With r²SCAN, we obtain for orthorhombic TlAgSe (space group Pnma) a b-axis hole mass mh,b of 0.61 m_0, a c-axis hole mass mh,c of 0.71 m_0 and a hole effective mass along the a axis of 0.79 m_0.
Calculations on trigonal YBiRuO6 (space group P-31c) with r²SCAN yield a N(EF) including spin-orbit coupling of 0.23 per eV per atom.